Computed values

amorphous multicomponent oxide with In, Ga and Zn cations in a mole ratio of 1:3:6, Zn atom (bonded to 4 O; 4.00 Å from the defect) at an O vacancy (charge +2; the missing O was bonded to 1 Ga and 2 Zn; nearest metals Zn at 1.8 Å, Ga at 2.4 Å, Zn at 2.5 Å, Zn at 2.7 Å and Ga at 2.8 Å)
functional: DFT (r2SCAN)
remark: not checked against measurements; a learned potential made the glass; includes a lasting rearrangement of the glass; without the cell's charged background, about 0.2 eV higher per unit of positive charge; with the core hole its sign may differ
initial-state Zn 1s binding-energy shift (relative to its element's mean in the defect-free film): 0.36 eV
initial-state Zn 1s binding-energy shift (relative to the same atom without the defect): -0.01 eV

amorphous Ga-Zn oxide (Ga:Zn = 1:1), Zn atom (bonded to 3 O; to 4 O without the defect; 1.79 Å from the defect) at an O vacancy (charge 0; the missing O was bonded to 1 Ga and 2 Zn; nearest metals Ga at 1.5 Å, Zn at 1.6 Å, Zn at 1.8 Å, Zn at 2.9 Å and Zn at 3.8 Å)
functional: DFT (r2SCAN)
remark: not checked against measurements; a learned potential made the glass; with the core hole its sign may differ
initial-state Zn 1s binding-energy shift (relative to its element's mean in the defect-free film): 0.36 eV
initial-state Zn 1s binding-energy shift (relative to the same atom without the defect): 0.92 eV

amorphous Ga-Zn oxide (Ga:Zn = 1:5), Zn atom (bonded to 4 O; to 5 O without the defect; 2.29 Å from the defect) at an O vacancy with one H 2.4 Å away (charge -1; as H on metal; the missing O was bonded to 4 Zn; the metals nearest to the vacant site are Zn at 1.6 Å, Zn at 1.6 Å, Zn at 1.8 Å, Zn at 2.3 Å and Zn at 3.2 Å)
functional: DFT (r2SCAN)
remark: not checked against measurements; a learned potential made the glass; the structure isn't a minimum in HSE06; it may ionize in a larger cell; metals trap two of the electrons, and in HSE06 such forms are almost never as stable as charge +1; without the cell's charged background, about 0.2 eV higher per unit of positive charge; with the core hole its sign may differ
initial-state Zn 1s binding-energy shift (relative to its element's mean in the defect-free film): 0.41 eV
initial-state Zn 1s binding-energy shift (relative to the same atom without the defect): 0.53 eV

amorphous InZnO_x (In/Zn = 1/5), Zn atom (bonded to 4 O; 3.41 Å from the defect) at an O vacancy (charge +2; the missing O was bonded to 2 In and 2 Zn; nearest metals Zn at 2.0 Å, In at 2.4 Å, Zn at 2.6 Å, In at 2.9 Å and Zn at 3.3 Å)
functional: DFT (r2SCAN)
remark: not checked against measurements; a learned potential made the glass; without the cell's charged background, about 0.2 eV higher per unit of positive charge; with the core hole its sign may differ
initial-state Zn 1s binding-energy shift (relative to its element's mean in the defect-free film): -0.01 eV
initial-state Zn 1s binding-energy shift (relative to the same atom without the defect): 0.10 eV

amorphous multicomponent oxide with In, Ga and Zn cations in a mole ratio of 1:1:4, Zn atom (bonded to 5 O; to 4 O without the defect; 2.53 Å from the defect) at interstitial H (charge +1; as a hydroxyl; nearest metals Zn at 2.4 Å, Zn at 2.4 Å, Zn at 2.5 Å, Zn at 2.7 Å and In at 2.7 Å)
functional: DFT (r2SCAN)
remark: not checked against measurements; a learned potential made the glass; without the cell's charged background, about 0.2 eV higher per unit of positive charge; with the core hole its sign may differ
initial-state Zn 1s binding-energy shift (relative to its element's mean in the defect-free film): 0.01 eV
initial-state Zn 1s binding-energy shift (relative to the same atom without the defect): 0.00 eV

amorphous In-Zn oxide (In:Zn = 2:1), Zn atom (bonded to 4 O; 3.30 Å from the defect) at interstitial H (charge -1; as H on metal; nearest metals Zn at 1.7 Å, In at 1.9 Å, In at 2.7 Å, In at 3.1 Å and In at 3.2 Å)
functional: DFT (r2SCAN)
remark: not checked against measurements; a learned potential made the glass; usually not the lowest form at this charge; without the cell's charged background, about 0.2 eV higher per unit of positive charge; with the core hole its sign may differ
initial-state Zn 1s binding-energy shift (relative to its element's mean in the defect-free film): 0.19 eV
initial-state Zn 1s binding-energy shift (relative to the same atom without the defect): 0.03 eV

amorphous GaZnO_x (Ga/Zn = 5/1), Zn atom (neighbours O at 1.99, 1.99, 2.01 and 2.48 Å; H at 1.71 Å; nearest metal Ga at 2.82 Å; 1.71 Å from the defect) at interstitial H (charge -1; as H on metal; nearest metals Zn at 1.7 Å, Ga at 1.7 Å, Zn at 2.5 Å, Ga at 2.9 Å and Ga at 3.1 Å)
functional: DFT (r2SCAN)
remark: not checked against measurements; a learned potential made the glass; usually not the lowest form at this charge; without the cell's charged background, about 0.2 eV higher per unit of positive charge; with the core hole its sign may differ
initial-state Zn 1s binding-energy shift (relative to its element's mean in the defect-free film): 0.06 eV
initial-state Zn 1s binding-energy shift (relative to the same atom without the defect): 0.05 eV

amorphous multicomponent oxide with In, Ga and Zn cations in a mole ratio of 1:4:1, Zn atom (bonded to 4 O and 1 H; to 4 O without the defect; 1.78 Å from the defect) at an O vacancy holding one H (charge -1; as H on metal; the missing O was bonded to 3 Ga and 1 Zn; nearest metals Ga at 1.5 Å, Ga at 1.8 Å, Zn at 2.2 Å, Ga at 2.4 Å and Zn at 3.4 Å)
functional: DFT (r2SCAN)
remark: not checked against measurements; a learned potential made the glass; it may ionize in a larger cell; metals trap two of the electrons, and in HSE06 such forms are almost never as stable as charge +1; without the cell's charged background, about 0.2 eV higher per unit of positive charge; with the core hole its sign may differ
initial-state Zn 1s binding-energy shift (relative to its element's mean in the defect-free film): 0.11 eV
initial-state Zn 1s binding-energy shift (relative to the same atom without the defect): -0.14 eV

amorphous multicomponent oxide with In, Ga and Zn cations in a mole ratio of 2:1:3, Zn atom (bonded to 4 O; 3.48 Å from the defect) at interstitial H (charge -1; as H on metal; nearest metals Zn at 1.5 Å, Zn at 1.8 Å, Zn at 1.9 Å, Zn at 2.9 Å and Zn at 3.4 Å)
functional: DFT (r2SCAN)
remark: not checked against measurements; a learned potential made the glass; usually not the lowest form at this charge; includes a lasting rearrangement of the glass; without the cell's charged background, about 0.2 eV higher per unit of positive charge; with the core hole its sign may differ
initial-state Zn 1s binding-energy shift (relative to its element's mean in the defect-free film): 0.21 eV
initial-state Zn 1s binding-energy shift (relative to the same atom without the defect): 0.02 eV

amorphous In-Ga-Zn oxide (In:Ga:Zn = 1:3:2), Zn atom (bonded to 3 O; 3.34 Å from the defect) at an O vacancy (charge +2; the missing O was bonded to 2 In, 1 Ga and 1 Zn; nearest metals Zn at 2.2 Å, In at 2.3 Å, In at 2.3 Å, Ga at 2.9 Å and Ga at 3.2 Å)
functional: DFT (r2SCAN)
remark: not checked against measurements; a learned potential made the glass; without the cell's charged background, about 0.2 eV higher per unit of positive charge; with the core hole its sign may differ
initial-state Zn 1s binding-energy shift (relative to its element's mean in the defect-free film): 0.86 eV
initial-state Zn 1s binding-energy shift (relative to the same atom without the defect): 0.09 eV

amorphous multicomponent oxide with In, Ga and Zn cations in a mole ratio of 5:1:6, Zn atom (bonded to 4 O; 3.45 Å from the defect) at an O vacancy holding one H (charge +1; as H on metal; the missing O was bonded to 3 In; nearest metals In at 2.1 Å, In at 2.3 Å, In at 2.5 Å, Zn at 3.4 Å and In at 3.5 Å)
functional: DFT (r2SCAN)
remark: not checked against measurements; a learned potential made the glass; without the cell's charged background, about 0.2 eV higher per unit of positive charge; with the core hole its sign may differ
initial-state Zn 1s binding-energy shift (relative to its element's mean in the defect-free film): -0.10 eV
initial-state Zn 1s binding-energy shift (relative to the same atom without the defect): 0.08 eV

amorphous InZnO_x (In/Zn = 1/3), Zn atom (neighbours O at 1.84, 1.84 and 1.89 Å; nearest metal Zn at 2.90 Å; 2.14 Å from the defect) at an O vacancy (charge +2; the missing O was bonded to 2 In and 2 Zn; nearest metals Zn at 2.1 Å, Zn at 2.5 Å, In at 2.5 Å, Zn at 2.9 Å and In at 2.9 Å)
functional: DFT (r2SCAN)
remark: not checked against measurements; a learned potential made the glass; includes a lasting rearrangement of the glass; without the cell's charged background, about 0.2 eV higher per unit of positive charge; with the core hole its sign may differ
initial-state Zn 1s binding-energy shift (relative to its element's mean in the defect-free film): 0.84 eV
initial-state Zn 1s binding-energy shift (relative to the same atom without the defect): 1.04 eV

amorphous GaZnO_x (Ga/Zn = 1/2), Zn atom (neighbours O at 1.89, 1.92, 2.04 and 2.06 Å; nearest metal Zn at 2.51 Å; 1.93 Å from the defect) at an O vacancy (charge +2; the missing O was bonded to 1 Ga and 2 Zn; nearest metals Zn at 1.9 Å, Ga at 2.2 Å, Zn at 2.6 Å, Ga at 3.2 Å and Ga at 3.9 Å)
functional: DFT (r2SCAN)
remark: not checked against measurements; a learned potential made the glass; includes a lasting rearrangement of the glass; without the cell's charged background, about 0.2 eV higher per unit of positive charge; with the core hole its sign may differ
initial-state Zn 1s binding-energy shift (relative to its element's mean in the defect-free film): 0.61 eV
initial-state Zn 1s binding-energy shift (relative to the same atom without the defect): 0.69 eV

amorphous InZnO_x (In/Zn = 1/2), Zn atom (bonded to 5 O; 3.65 Å from the defect) at interstitial H (charge -1; as H on metal; nearest metals Zn at 1.8 Å, In at 1.9 Å, In at 2.3 Å, Zn at 2.8 Å and Zn at 3.2 Å)
functional: DFT (r2SCAN)
remark: not checked against measurements; a learned potential made the glass; usually not the lowest form at this charge; includes a lasting rearrangement of the glass; without the cell's charged background, about 0.2 eV higher per unit of positive charge; with the core hole its sign may differ
initial-state Zn 1s binding-energy shift (relative to its element's mean in the defect-free film): -0.20 eV
initial-state Zn 1s binding-energy shift (relative to the same atom without the defect): 0.12 eV

amorphous InGaZnO4 (cooled at 3 K/ps), Zn atom (bonded to 4 O; to 5 O without the defect; 2.37 Å from the defect) at an O vacancy holding one H (charge -1; as H on metal; the missing O was bonded to 2 In and 2 Zn; nearest metals In at 1.7 Å, Zn at 1.9 Å, In at 2.1 Å, Zn at 2.4 Å and Ga at 3.4 Å)
functional: DFT (r2SCAN)
remark: not checked against measurements; a learned potential made the glass; it may ionize in a larger cell; metals trap two of the electrons, and in HSE06 such forms are almost never as stable as charge +1; without the cell's charged background, about 0.2 eV higher per unit of positive charge; with the core hole its sign may differ
initial-state Zn 1s binding-energy shift (relative to its element's mean in the defect-free film): 0.11 eV
initial-state Zn 1s binding-energy shift (relative to the same atom without the defect): 0.56 eV

amorphous multicomponent oxide with In, Ga and Zn cations in a mole ratio of 1:2:1, Zn atom (bonded to 3 O; to 4 O without the defect; 3.84 Å from the defect) at an O vacancy (charge 0; the missing O was bonded to 1 In and 2 Ga; nearest metals Ga at 1.6 Å, Ga at 1.6 Å, In at 2.9 Å, Ga at 3.1 Å and Zn at 3.1 Å)
functional: DFT (r2SCAN)
remark: not checked against measurements; a learned potential made the glass; with the core hole its sign may differ
initial-state Zn 1s binding-energy shift (relative to its element's mean in the defect-free film): 0.08 eV
initial-state Zn 1s binding-energy shift (relative to the same atom without the defect): 0.09 eV

amorphous multicomponent oxide with In, Ga and Zn cations in a mole ratio of 2:1:1, Zn atom (bonded to 4 O; to 5 O without the defect; 3.19 Å from the defect) at interstitial H (charge -1; as H on metal; nearest metals In at 1.8 Å, In at 1.9 Å, Zn at 2.7 Å, Zn at 3.0 Å and In at 3.2 Å)
functional: DFT (r2SCAN)
remark: not checked against measurements; a learned potential made the glass; usually not the lowest form at this charge; without the cell's charged background, about 0.2 eV higher per unit of positive charge; with the core hole its sign may differ
initial-state Zn 1s binding-energy shift (relative to its element's mean in the defect-free film): -0.20 eV
initial-state Zn 1s binding-energy shift (relative to the same atom without the defect): 0.21 eV

amorphous GaZnO_x (Ga/Zn = 2/1), Zn atom (bonded to 4 O; 3.39 Å from the defect) at an O vacancy holding one H (charge +1; as H on metal; the missing O was bonded to 2 Ga and 1 Zn; nearest metals Ga at 1.6 Å, Zn at 1.9 Å, Ga at 2.1 Å, Zn at 3.4 Å and Zn at 3.7 Å)
functional: DFT (r2SCAN)
remark: not checked against measurements; a learned potential made the glass; without the cell's charged background, about 0.2 eV higher per unit of positive charge; with the core hole its sign may differ
initial-state Zn 1s binding-energy shift (relative to its element's mean in the defect-free film): -0.12 eV
initial-state Zn 1s binding-energy shift (relative to the same atom without the defect): -0.15 eV

amorphous multicomponent oxide with In, Ga and Zn cations in a mole ratio of 5:1:3, Zn atom (bonded to 4 O; 3.05 Å from the defect) at interstitial H (charge -1; as H on metal; nearest metals Zn at 1.7 Å, Zn at 1.9 Å, In at 2.3 Å, Ga at 2.4 Å and Zn at 3.1 Å)
functional: DFT (r2SCAN)
remark: not checked against measurements; a learned potential made the glass; usually not the lowest form at this charge; without the cell's charged background, about 0.2 eV higher per unit of positive charge; with the core hole its sign may differ
initial-state Zn 1s binding-energy shift (relative to its element's mean in the defect-free film): -0.09 eV
initial-state Zn 1s binding-energy shift (relative to the same atom without the defect): 0.04 eV

amorphous InZnO_x (In/Zn = 1/1), Zn atom (bonded to 4 O; 3.57 Å from the defect) at an O vacancy (charge +2; the missing O was bonded to 2 In and 2 Zn; nearest metals Zn at 2.4 Å, In at 2.5 Å, Zn at 2.7 Å, In at 2.8 Å and Zn at 2.9 Å)
functional: DFT (r2SCAN)
remark: not checked against measurements; a learned potential made the glass; without the cell's charged background, about 0.2 eV higher per unit of positive charge; with the core hole its sign may differ
initial-state Zn 1s binding-energy shift (relative to its element's mean in the defect-free film): 0.10 eV
initial-state Zn 1s binding-energy shift (relative to the same atom without the defect): 0.05 eV

amorphous multicomponent oxide with In, Ga and Zn cations in a mole ratio of 3:1:2, Zn atom (bonded to 5 O; 3.06 Å from the defect) at an O vacancy holding two H (charge 0; as two H on metals; the missing O was bonded to 2 In, 1 Ga and 1 Zn; nearest metals In at 2.0 Å, In at 2.2 Å, Ga at 2.3 Å, Zn at 2.8 Å and Ga at 3.3 Å)
functional: DFT (r2SCAN)
remark: not checked against measurements; a learned potential made the glass; includes a lasting rearrangement of the glass; with the core hole its sign may differ
initial-state Zn 1s binding-energy shift (relative to its element's mean in the defect-free film): -0.13 eV
initial-state Zn 1s binding-energy shift (relative to the same atom without the defect): 0.39 eV